crystal & symmetry & method & daylight transmittance of a metal's 10 nm film by DMFT [%] & paramagnet's gap in DMFT's optics [eV] & weight of the conductivity under 0.5 eV by DMFT, as a share of the bands' [%] & absorption coefficient at 5000 nm by DMFT [per μm] & reflectance at 5000 nm by DMFT [%] & solar absorptance of a flat surface by DMFT [%] \\
\hline
As2 Co2 Cs1 & Amm2 & r2SCAN+DMFT at 600 K with no U on the anions and a fixed double counting & 51 & 0.0 & 96 & 24.5 & 73 & 58 \\
Al1 Fe5 S8 & R-3m & r2SCAN+DMFT at 600 K with no U on the anions and a fixed double counting & 43 & 0.0 & 71 & 22.6 & 81 & 55 \\